Computed values

amorphous Ga2O3, Ga atom (with a share of the trapped electrons; neighbours O at 1.83, 1.92 and 1.96 Å; nearest metal Ga at 2.51 Å; 1.61 Å from the defect) at an O vacancy (charge 0; the missing O was bonded to 3 Ga; nearest metals Ga at 1.6 Å, Ga at 1.6 Å, Ga at 2.7 Å, Ga at 3.1 Å and Ga at 3.6 Å) by LAK ΔSCF on r²SCAN geometries (remark: not checked against measurements; a learned potential made the glass) -> core-level Ga 2p binding-energy shift (relative to its element's mean in the defect-free film) -0.91 eV